- Co2NiPt3Si6 (Pm): rSCAN (remark: doubtful: it includes the strain energy of another functional's geometry) mixing energy relative to CoNi2Si3 and CoPt2Si3 in the P21/m structure 12.00 meV atom⁻¹
- PtNiCoSi3 (Pm, #6): HSE06 (remark: doubtful: it includes the strain energy of another functional's geometry) mixing energy relative to CoNi2Si3 and CoPt2Si3 in the P21/m structure 6.726 meV atom⁻¹